Calculated properties

## clean monoclinic WO3(001), ordered monolayer of the phosphonic acid C2H7O3P (R-PO(OH)2 → RPO3H* + H*, R = ethyl, H* on a surface anion)
rev-vdW-DF2 results
remark: not checked against measurements; a small difference, which magnifies errors; at one density or more, protons moved, so the layer isn't quite the equation's product
reaction energy per added molecule (on going from 1.84 to 3.69 per nm², negative if favourable): -2.1 eV

## magnesium-doped Hf0.5Zr0.5O2 in the polar Pca2_1 phase, Mg on 3.12% of cation sites with compensating V_O on 1.56% of O sites, in-plane cell vectors of the polar phase's (001) plane scaled by -2% biaxial strain, own orientation of lowest energy, one special quasi-random Zr16Hf15MgO63 cell
r²SCAN+rVV10 results
effective coordination number of O: 3.4
mean bond length of O: 2.131 Å

## otherwise H-saturated Si(110), reaction Ga(C2H5)3(g) → Ga(C2H5)2* + C2H5* (dissociative adsorption) at two bonded surface atoms (bare Si and bare Si), surface cell area 1.25 nm²
r²SCAN+rVV10 results
zero-point correction to the adsorption energy before reaction: 0.01 eV
zero-point correction to the reaction energy (from the separated reactants to the product): 0.05 eV

## 4H-SiC (P6_3mc, #186), tungsten at the silicon position (W_Si), substitutional site 2a, coordination number 4 with C ligands, mean bond length at the site 1.88 Å
DD-RSH-CAM results
highest stable charge: 2 e

## Ta at the (10-11)[1-210] symmetric tilt grain boundary in hcp Ru, one solute atom per 0.66 nm²
r²SCAN results
remark: only its sign was checked against measurements
Rice-Wang change in the work of separation per solute atom (negative if embrittling) (solute at its most stable site on either fracture surface): 0.05 eV
change in the work of separation per area (solute at its most stable site on either fracture surface): 0.01 J/m²

## CoCp(CO)2 adsorbed on bare monoclinic HfO2(-111), coverage 0.76 per nm², intact
r²SCAN+rVV10 results
deformation energy of the surface: 1.83 eV
deformation energy of the adsorbate: 2.14 eV
interaction energy of the deformed adsorbate and surface: -5.59 eV
nonlocal dispersion term of the adsorption energy: -0.66 eV

## non-crystalline In–Ga–Zn oxide with [In]:[Ga]:[Zn] = 2:1:2, In atom (neighbours O at 2.08, 2.09, 2.11, 2.28 and 2.31 Å; nearest metal Ga at 3.06 Å; 3.32 Å from the defect) at interstitial H (charge 0; as H on metal; nearest metals Zn at 1.7 Å, Zn at 2.8 Å, Ga at 2.9 Å, In at 3.2 Å and In at 3.3 Å)
HSE06 on r²SCAN geometries results
remark: a learned potential made the glass; the structure isn't a minimum in HSE06; this form is never the stable one in HSE06
net s spin on the atom (in its PAW sphere): -0.001 electrons
net p spin on the atom (in its PAW sphere): -0.001 electrons
net d spin on the atom (in its PAW sphere): 0.000 electrons

## wurtzite Al0.75Sc0.25N with Hf on 4.17% of the cation sites and C on 4.17% of the anion sites, unstressed, disorder represented by a single Al34Sc12Hf2C2N46 quasirandom cell
HSE06 results
longitudinal sound speed along c at open circuit: 8.59 km/s

## cubic diamond (C), interstitial aluminum atom (Al_i), defect charge +2, spin moment 1 μB, 1×10²⁰ defects per cm³, phonon-electron scattering not included
r²SCAN + T-matrix and Boltzmann transport results
remark: this method missed its lab check on dopants that give free carriers; leaves out scattering by the defect's spin or reorientation
lattice thermal conductivity at 300 K (with only the defect's force-constant change, as if it had no mass): 666 W/(m K)

## non-polar orthorhombic (Pbcn) HfO2 with uncompensated vacancies on 4.69% of the O sites, unstrained Hf32O61 supercell
r²SCAN+rVV10 results
volume per cation site: 35.91 Å³

## strontium-doped ZrO2 in the polar Pca2_1 phase, Sr on 3.12% of cation sites with compensating V_O on 1.56% of O sites, biaxially strained (+2%) (111) film, one Zr31SrO63 special quasi-random supercell, monodomain state, direction 1 the long axis and direction 3 the polar axis, with P measured from fluorite
PBEsol results
remark: not checked against measurements
elastic constant C11: 281 GPa
elastic constant C22: 341 GPa
elastic constant C33: 343 GPa
elastic constant C23: 110 GPa
elastic constant C13: 84 GPa
elastic constant C12: 107 GPa

## Ge (Fd-3m), N on Ge's site at the intrinsic stacking fault on (111), charge 0, with its carrier, as in a heavily doped crystal
PBEsol on rescaled r²SCAN geometries (VASP) results
remark: not checked against measurements
segregation energy (on the site nearest the fault plane, negative if bound): -0.055 eV

## one added water molecule (whole or as two hydroxyls) in amorphous In-Ga-Zn oxide (In:Ga:Zn = 1:2:1), at a site beside a void where it rests at charge 0 as two hydroxyls, with O bonded to In at 2.12 Å, In at 2.13 Å, and O bonded to Ga at 1.92 Å, Ga at 1.99 Å, Fermi level at the conduction band minimum, against water vapour
DD-PBE0 results
remark: a learned potential made the glass; not checked against measurements, and a related check on crystals missed; without dispersion; one site in one model; includes a lasting rearrangement of the glass
formation energy (charge 0): -1.28 eV

## gaseous AlMe2(OiPr), name: isopropoxodimethylaluminium (DMAI)
CCSD(T)//ωB97X-D3(BJ) results
remark: not checked against measurements
vertical ionization energy: 9.87 eV
adiabatic ionization energy: 9.02 eV

## zircon-type HfSiO4, aluminum at the silicon position (Al_Si), charge +1, spin 1, about C2 symmetry, nucleus: Al with 4 O at 1.68 to 1.79 Å, part of the defect, 1.79 Å from the atom with the most spin
PBEsol on HSE06 geometries results
remark: a lower, rearranged state exists; not a gapped ground state in this method
quadrupole coupling eQVzz/h of ²⁷Al: -16.5 MHz
net spin on the atom (in its Voronoi cell): -0.008 electrons

## the reaction cyclo[C(CH2)CHCHCHCH]* + O* → cyclo[C(CH)CHCHCHCH]* + OH* on Rh(111)
r²SCAN+rVV10//rev-vdW-DF2 results
remark: the same calculation in rev-vdW-DF2 missed its lab check; the slab's lower magnetic state isn't used
activation barrier from the separately adsorbed reactants: 1.77 eV

## a-GaZnO (Ga:Zn = 5:1), Ga atom (neighbours O at 1.78, 1.82, 1.88 and 1.88 Å; nearest metal Ga at 2.98 Å; 4.59 Å from the defect) at an O vacancy (charge +1; the missing O was bonded to 2 Ga and 1 Zn; nearest metals Ga at 1.9 Å, Ga at 1.9 Å, Zn at 2.6 Å, Ga at 3.1 Å and Ga at 3.3 Å)
HSE06 on r²SCAN geometries results
remark: not checked against measurements; a learned potential made the glass; this method's Ga and In couplings were 30 to 70% too small in two measured radicals; the isotropic part lacks core polarization; this form is never the stable one in HSE06
isotropic ⁶⁹Ga hyperfine coupling: 54.2 MHz
principal ⁶⁹Ga hyperfine value (smallest in size): 50.4 MHz
principal ⁶⁹Ga hyperfine value (middle in size): 51.0 MHz
principal ⁶⁹Ga hyperfine value (largest in size): 61.1 MHz

## the gas-phase dissociation As(SH)2 → As(SH) + SH
PBE0-D3(BJ)//ωB97X-D3(BJ) results
remark: not checked against measurements
bond dissociation energy at 0 K: 2.59 eV

## HCl on Cl-precovered Ir(111) (7.8 Cl/nm²), 1.03 nm² surface supercell
RPBE//rev-vdW-DF2 results
remark: the same calculation in rev-vdW-DF2 missed its lab check on clean surfaces; the search may have missed a lower arrangement of the layer; it binds differently on the clean surface
change in adsorption energy from the clean surface (positive if weaker): -0.15 eV

## amorphous In-Zn oxide (In:Zn = 1:3), O atom (neighbours Zn at 2.05 Å (which has 4 O), Zn at 2.05 Å (4 O), Zn at 2.13 Å (3 O), In at 2.16 Å (5 O); 1.91 Å from the defect) at an O vacancy (charge 0; the missing O was bonded to 1 In and 3 Zn; nearest metals Zn at 1.4 Å, Zn at 1.8 Å, In at 2.0 Å, Zn at 2.5 Å and Zn at 3.1 Å)
HSE06 ΔSCF on r²SCAN geometries results
remark: not checked against measurements; a learned potential made the glass; the structure isn't a minimum in HSE06
core-level O 1s binding-energy shift (relative to its element's mean in the defect-free film): -0.18 eV

## breakup of surface-bound CH3CHCH into an adsorbed CH3CCH fragment and one hydrogen adatom on the scandium/silicon-terminated (010) face of ScSi (c the shortest axis, b the longest)
RPBE//rev-vdW-DF2 results
remark: not checked against measurements; the program warned about an electronic state
reaction energy (each species adsorbed separately): 0.58 eV

## amorphous SiO2 surface with an OH density of 4.1 nm⁻², reaction O-H* + Ru(dmbd)(CO)3 → O-Ru(CO)3(dmbd·H)* (Ru(dmbd)(CO)3 = tricarbonyl(2,3-dimethylbutadiene)ruthenium) at a full inhibitor layer of bis(dimethylamino)dimethylsilane (bound by SiMe2(NMe2)2 + H* → SiC4H12N* + C2H7N; 2.1 per nm²), 1.45 nm² surface unit cell, gas-phase pressure of 10 Pa
transition-state theory on r²SCAN+rVV10 results
remark: not checked against measurements; one patch of a glass that a learned potential made; the slab has a lower form; with estimated vibrations
log10 of the prefactor of the reaction from the adsorbed state in s⁻¹ (250 °C): 11.1
log10 of the rate constant of the reaction from the adsorbed state in s⁻¹ (250 °C): -14.7

## aqueous conversion of [SbF2(OH)3]²⁻ (roughly square pyramidal, singlet) to [SbOF2(OH)]²⁻ (seesaw, singlet), balanced with H2O(l)
PBE0-D3(BJ)/SMD//B3LYP-D4 with no outer waters results
remark: not checked against measurements
standard Gibbs energy change at 25 °C: 15.8 kJ/mol

## GaSe (3 ML, AbbA BccB CaaC stacking), stacking sequence read from the bottom up, capital letters denote anions
rev-vdW-DF2 results
remark: not checked against measurements
valence band maximum relative to the vacuum above: -5.535 eV
conduction band minimum relative to the vacuum above: -4.388 eV